First-principles data

Within G0W0@ωB97X-D3(BJ)//ωB97X-D3(BJ), gaseous APTES (name: (3-aminopropyl)triethoxysilane) is found to have a negative of the energy of occupied level 19 relative to vacuum, counted from the highest, degenerate levels grouped of 16.5 eV, a negative of the energy of occupied level 20 relative to vacuum, counted from the highest, degenerate levels grouped of 16.9 eV, a negative of the energy of occupied level 21 relative to vacuum, counted from the highest, degenerate levels grouped of 17.8 eV and a negative of the energy of occupied level 22 relative to vacuum, counted from the highest, degenerate levels grouped of 19.2 eV.

Si(OEt)4 adsorbed on bare θ-TaN(0001), ending in Ta (undissociated, 1.12 molecules/nm²) was studied in r2SCAN+rVV10 (remark: this method missed its lab check; the surface is metastable, as it has a lower form; at best metastable, as a reacted form is lower in r2SCAN+rVV10), where its adsorption energy, defined as E(adsorbate/surface) − E(surface) − E(free adsorbate) equals -2.95 eV.

Within transition-state theory on r2SCAN+rVV10, the reaction Si-O + HCl → Si-Cl + H-O of one molecule with one Si-O bond in BPSG (Si28B6P4O75 model, Si:B:P = 14:3:2) (breaking one 1.62 Å bond, chosen for its low saddle-point energy, between an attacked Si with 4 O ligands and a leaving O linking 2 Si at an angle of 137°) (remark: not checked against measurements; the glass is a bond-switching model; rough, as the saddle's unstable mode wasn't resolved; a higher saddle may lie on the way; no tunnelling or back reaction) is found to have a log10 of the pre-exponential factor in s⁻¹ at 25 °C, including the zero-point contribution of 11.3, a log₁₀ of the elementary-step rate constant in s⁻¹ once the molecule has reached the bond, at 400 °C of 1.8, a log10 of the number of reactions per bond per second at 400 °C when equilibrated with the gas at 1 bar of -1.3, a log10 of the pre-exponential factor in s⁻¹ at 400 °C, including the zero-point contribution of 11.7, a log₁₀ of the elementary-step rate constant in s⁻¹ once the molecule has reached the bond, at 900 °C of 6.1 and a log10 of the number of reactions per bond per second at 900 °C when equilibrated with the gas at 1 bar of 1.5.

the aqueous cleavage of the Si-Si bond of SiF2-Si on an edge of a ten-atom silicon cage capped with H, as on a (100) face (a cluster model of silicon), by F⁻ with NH4⁺ (associative mechanism, 3 additional explicit waters, preformed etchant complex at 1 mol/L) was studied in ωB97M-V/C-PCM//B3LYP-D4 (remark: this method missed its lab check; the change with temperature is unreliable), where its log₁₀(k_TST/s⁻¹) per bond (80 °C, [preassociated etchant] = 1 M) equals 5.3.

A Va_O-Ca_La pair in rhombohedral LaAlO3 (R-3c) (lowest-energy configuration for each charge state) was studied in r²SCAN (remark: not checked against measurements), where its charge-state transition level (+/0) referenced to the VBM equals 3.02 eV.

Within HSE06, As on Ge's site next to S on Ge's site in diamond-cubic Ge (Fd-3m) (in its lowest form at each charge) is found to have a lowest of the three principal elastic dipole components, charge +1, Fermi level pinned to the VBM (positive = lattice dilation) of -3.1 eV, an intermediate principal component of the defect elastic dipole in charge state +1, Fermi energy at the valence-band maximum, positive for a defect that expands the host of -3.1 eV and a most positive principal value of the elastic dipole tensor for charge state +1, Fermi level pinned at the VBM (positive for an expansive defect) of 11.9 eV.

The 12 O atoms (those within 4 Å of the defect) at an O vacancy holding one H (charge +1; as H on metal; the missing O was bonded to 2 In and 1 Zn; nearest metals Zn at 1.8 Å, In at 2.1 Å, In at 2.6 Å, In at 3.7 Å and Zn at 3.8 Å) in amorphous oxide of In and Zn in the atomic ratio 2:1 was studied in r²SCAN (remark: not checked against measurements; a learned potential made the glass; includes a lasting rearrangement of the glass; without the cell's charged background, about 0.2 eV higher per unit of positive charge), where its average initial-state O 1s core-level binding energy shift relative to the same atoms in the defect-free structure equals 0.07 eV.

Within HSE06 on r2SCAN geometries, an O atom (bonded to 4 In at 2.11 to 2.35 Å) in amorphous In-Ga oxide (In:Ga = 1:1) (defect-free, quenched sample 7) (remark: such values missed their lab check; a learned potential made the glass) is found to have a ¹⁷O quadrupolar coupling constant C_Q of 1.60 MHz.